Zn<sub>2</sub>PN<sub>3</sub> (#9) by r2SCAN => bulk modulus K 192 GPa
Mg<sub>3</sub>Fe<sub>5</sub>Mo<sub>4</sub>O<sub>16</sub> (#2) by r2SCAN+U => bulk modulus K 179 GPa
Ti4NbAl (P3m1) by PBEsol => bulk modulus K 130 GPa
low-cristobalite aluminum phosphate by r2SCAN => bulk modulus K 12 GPa; vs experimental value: AlPO4 (berlinite, P3121): bulk modulus = 29.3 GPa (single crystal, 298 K, adiabatic)
Mn<sub>2</sub>Co<sub>2</sub>C (#123) by r2SCAN => bulk modulus K 149 GPa
Li14MgNi3N6 (P31m) by r2SCAN => bulk modulus K 61 GPa
CoAlSi (F-43m) by r2SCAN => bulk modulus K 160 GPa
Zn2Co3O8 (P63mc) by r2SCAN+U => bulk modulus K 179 GPa
Ta<sub>2</sub>Os<sub>3</sub>In (#164) by r2SCAN => bulk modulus K 268 GPa
HfFeP (#62) by PBEsol => bulk modulus K 231 GPa
V2WO8 (Cm) by r2SCAN => bulk modulus K 95 GPa
cubic ruthenium diselenide by r2SCAN+rVV10 => bulk modulus K 155 GPa
Hf<sub>4</sub>Ta<sub>2</sub>C<sub>3</sub>N<sub>2</sub> (#166) by r2SCAN => bulk modulus K 265 GPa
MgCo<sub>2</sub>Be<sub>8</sub>Si (#160) by r2SCAN => bulk modulus K 149 GPa
MoTiO4F2 (P1) by r2SCAN+rVV10 => bulk modulus K 36 GPa
CuSn(OH)<sub>6</sub> (#2) by r2SCAN+rVV10 => bulk modulus K 81 GPa